Calculated properties

Decohesion at a (111) layer of aluminum atoms substituting for copper in Cu (Fm-3m, #225) (9.04 Al atoms/nm² (1 per 2 primitive surface cells), charge-neutral supercell, cleaved between atomic layers 2.06 Å apart) was studied in r2SCAN (remark: this method missed its lab check), where its E_seg per Al atom (bulk → relaxed cleavage surface, negative values weaken cohesion) equals -0.28 eV and its change in relaxed work of separation ΔW_sep/W_sep,0 relative to the pure crystal equals -13.1 %.

Decohesion at a (111) layer of aluminum atoms substituting for iridium in Ir (Fm-3m, #225) (3.91 Al atoms/nm² (1 per 4 primitive surface cells), charge-neutral supercell, cleaved between atomic layers 2.22 Å apart) was studied in RPBE on rescaled r2SCAN geometries (remark: the same calculation in r2SCAN missed its lab check), where its E_seg per Al atom (bulk → relaxed cleavage surface, negative values weaken cohesion) equals 0.00 eV and its change in relaxed work of separation ΔW_sep/W_sep,0 relative to the pure crystal equals 0.0 %.